DFT results

clean Rh(111), surface Rh atom (bonded to 9 Rh, and to Cl and Ga of the adsorbate; 0.1 Å above the adsorbate-free surface's top heavy atom) beside reacted GaCl3 (split into ClGa (on Rh) and 2 × Cl (on Rh)), adsorbate coverage of 1.01 per nm²
functional: r2SCAN on r2SCAN+rVV10 geometries
remark: other products may be lower
Bader charge of Rh (ground state): -0.01 e
Bader charge of Rh (with the core hole, counting its charge): -0.11 e

MoO₂Cl₂* on Si-terminated Mo₃Si(110) precovered with 8.9 Si*/nm², 1.35 nm² surface supercell
functional: RPBE//rev-vdW-DF2
remark: the same calculation in rev-vdW-DF2 missed its lab check on clean surfaces; an adsorbed state may be short-lived; it may split as it lands
change in adsorption energy from the clean surface (positive if weaker): -0.04 eV

clean Pt(111), Cl atom (in Cl3Si; bonded to Si; one of 3 alike) of reacted Si2Cl6 (split into Cl3Si (on Pt), Cl2Si (on Pt) and Cl (on Pt)), adsorbate coverage of 0.94 per nm²
functional: PBEsol ΔSCF on r2SCAN+rVV10 geometries
remark: its lab check passed, but had no case like this; other products may be lower
core-level Cl 2p3/2 binding energy (from the Fermi level, calibrated to one measured line): 198.73 eV

pristine AlN(101̄0), B atom (in B2H6; bonded to 3 H, and to N of the surface) of reacted B2H6 (rearranged), adsorbate coverage of 1.08 per nm²
functional: r2SCAN on r2SCAN+rVV10 geometries
remark: other products may be lower
Bader charge of B (ground state): 1.91 e
Bader charge of B (with the core hole, counting its charge): 0.34 e
adsorbate's gain of Bader electrons with the core hole (which overstates the charge transfer): 0.70

In-Ga-Zn oxide (amorphous, 1:4:1 metal atomic ratio), O atom (bonded to 1 In and 2 Ga; 3.35 Å from the defect) at interstitial H (charge -1; as H on metal; nearest metals Ga at 1.6 Å, Zn at 2.7 Å, Ga at 3.1 Å, Ga at 3.2 Å and Zn at 3.3 Å)
functional: HSE06 on r2SCAN geometries
remark: such values missed their lab check; a learned potential made the glass; usually not the lowest form at this charge
quadrupole coupling C_Q of ¹⁷O: 4.65 MHz

CuAu-I ordered In₀.₅Ga₀.₅As, substitutional Sb impurity at the Ga site (SbGa), total magnetic moment 0 μB for q = +2 and 1 μB for q = +1
functional: DD-r2SCAN + one-dimensional multiphonon theory with HSE06 coupling
remark: such values missed their lab check badly, and real capture can be far faster
direct multiphonon capture cross-section at 300 K (electron capture at charge +2): 5.4e-13 cm²

S-for-anion substituted Pca21 ZrO₂, 3.12% of the anion sites, uniform P → −P switching, O through the cation planes via Pbcm, unstressed Zr₃₂O₆₂S₂ cell
functional: r2SCAN+rVV10
remark: this method missed its lab check; real films switch at far lower fields
intrinsic coercive field from the path's steepest slope (forward): 10.6 MV/cm
intrinsic coercive field from the path's steepest slope (backward): 10.5 MV/cm

initially unpassivated GaAs(110) with fluorine adsorbed to an areal density of 8.9 atoms/nm², reaction HF(g) → F(surface) + 1/2 H2(g), surface unit cell of 1.35 nm²
functional: HSE06//r2SCAN+rVV10
remark: r2SCAN+rVV10 missed its lab check on metals; a rebuilt layer, which a real surface needn't reach
mean reaction energy (from zero up to this coverage): -0.46 eV

single oxygen vacancy with an added NH unit near the amorphous Al₂O₃/amorphous InGaZnO₄ heterointerface, depth in a-InGaZnO₄ = 1.5 Å, relative to interface 1
functional: hybrid DFT (HSE06)
remark: one site in one model; a metastable level; the glass itself may hold the carrier; the passivant doesn't stay bonded at the defect; includes a wider rearrangement of the stack; an unsure charge correction; this method missed its lab check
transition level above valence band of amorphous InGaZnO4 (+5/+4): 2.42 eV
transition level above valence band of amorphous InGaZnO4 (+4/+3): 1.86 eV

ordered Hf₀.₅Zr₀.₅O₂ (No. 7), W-H pair (W(Hf)–Hᵢ), N↑ − N↓ equivalent to 1 μB at q = +2 and 2 μB at q = +1, higher-lying local minimum at q = +1
functional: HISS
remark: the pair isn't bound at some charges; the host also self-traps holes; such barriers missed their lab check, and real ones can be far lower
Marcus capture barrier (hole capture at charge +1): 1.78 eV

amorphous gallium zinc oxide (5:1 Ga:Zn) with one O replaced by Cl, relative to half a molecule each of Cl₂ and O₂, electron chemical potential at the CBM, O site originally bonded to Ga at 1.86, 1.86 and 1.95 Å
functional: DD-PBE0
remark: a learned potential made the glass; not checked against measurements; one site in one model; the ion has left its site, so it's more like an interstitial near a neutral vacancy
formation energy (charge -1): 1.56 eV

subsurface chlorine occupying an interstitial position in Mo(100), Cl in its lowest-energy position at 2.15–4.3 Å depth, 1.3 atoms nm⁻²
functional: rev-vdW-DF2
remark: this method missed its lab check on pure metals; metastable, as a structure with a displaced host atom lies over 1 eV lower
absorption energy (Cl taken from gaseous HCl minus ½ H2, negative if exothermic): 6.16 eV
energy relative to Cl on the surface: 8.45 eV

tetragonal Al₃Ru₂ (No. 139), vacancy-assisted Cu migration, on the Ru sublattice, in a pair with one Ru vacancy
functional: RPBE on r2SCAN geometries
remark: not checked against measurements
solute-vacancy binding energy (positive if they attract): 0.31 eV

ZnInGaO4 (R3m), Sb on Zn's site, ordered model, charge +3, no free-carrier scattering, 1e20 defects/cm³
functional: r2SCAN + T-matrix and Boltzmann transport
remark: this method missed its lab check on dopants that give free carriers; the defect's scattering is probably a little low; the real, disordered material conducts heat much less well
lattice thermal conductivity at 300 K (along c): 13.6 W/(m K)

clean (101) face of TiO₂ in the anatase structure, Cl atom (bonded to Cl, and to Ti of the surface) of intact adsorbed Cl2, adsorbate coverage of 0.86 per nm²
functional: PBEsol ΔSCF on r2SCAN+rVV10 geometries
remark: not checked against measurements; less sure, as electrons probably drifted into a level that the hole pulls down
core-level Cl 2p3/2 binding-energy shift (relative to Cl bonded to Cl in gaseous Cl2): -1.23 eV

cubic nickel monoaluminide (No. 221), vacancy-assisted Y migration, initial configuration Y on Ni site plus V(Ni), ground-state pair has Y shifted to the Al site
functional: PBEsol on r2SCAN geometries
remark: not checked against measurements; an upper bound; activation energies built on it missed their lab check
migration barrier (in all three dimensions): 2.63 eV
top of the highest hop in which the guest moves (above the lowest guest-vacancy pair): 0.69 eV